Calculated properties

Crystal	Symmetry	Method	Result	observed
HfZnGe2	P4/nmm	r²SCAN	N(E$_{F}$) with SOC 0.15 per eV per atom	-
Ag$_{2}$CO$_{3}$ (disilver carbonate)	C2/c	r2SCAN+SOC	SOC-corrected r2SCAN band gap 0.68 eV	Ag2CO3 (monoclinic, P21/m): band gap = 2.5 eV
Pu$_{2}$I$_{2}$Cl$_{3}$	C2/m	r2SCAN+rVV10	calculated bandgap 0.3 eV	-
Sr2EuSe3	P-3m1	r2SCAN+rVV10	interband part of Im ε(ω) at a photon energy of 3 eV 0.63; interband part of Im ε(ω) at a photon energy of 5 eV 5.1	-
RuIrO$_{4}$	Cmmm	r²SCAN	bare conduction-electron plasma energy E$_{p}$ 2.48 eV; lowest bare plasma energy over all polarisations 1.99 eV; lowest plasmon energy 8.67 eV; LSPR quality factor −ε′/ε″ (λ = 633 nm) 0.28; α$_{s}$ (opaque sample) 56 %; visible light transmittance of a 10 nm film 71 %	-
CH4BaN6O4	P-1	r2SCAN+rVV10	mean Ba Bader volume 24.6 Å³; mean C Bader volume 5.0 Å³; mean O Bader volume 15.6 Å³; mean N Bader volume 11.2 Å³; mean H Bader volume 1.7 Å³	-
Mg6AlBi	Amm2	r²SCAN	atomic volume 23 Å³ per atom	-
WS$_{8}$Cl$_{6}$	P$\bar{1}$	r2SCAN+rVV10	bulk modulus K 12 GPa	-
CaZnF5	C2/c	r²SCAN	magnetization 0.12 T; Fermi-level spin polarization -100 %	-
Na$_{2}$TeO$_{4}$ (sodium tellurate(VI))	Pbcn	r2SCAN shifted to the HSE06 gap	RI (long-wavelength limit) 1.73; ε$_{∞}$ 2.99; real part of the complex refractive index at 589 nm 1.76; long-wavelength Δn 0.082; birefringence at 589 nm 0.092; Abbe number (ν$_{d}$) 35	-
C$_{9}$H$_{13}$ClN$_{2}$O$_{5}$	P$\bar{1}$	r2SCAN+rVV10	atomic volume 9 Å³ per atom	-
Na$_{2}$PdH$_{2}$	I4/mmm	r²SCAN	absorption cross section per particle volume (C$_{abs}$/V) for a small sphere immersed in water, 400 to 700 nm 34 μm²/μm³; absorption cross section per particle volume (C$_{abs}$/V) for a small sphere immersed in water, 700 to 1350 nm 5.0 μm²/μm³	-